DFT results

Ti5MoSe8 (space group P-1, triclinic), short dopant–dopant distance by r²SCAN → density of states within about 0.4 eV of the Fermi level 0.583 states/eV per atom, interaction energy of the pair (negative for attraction) -0.051 eV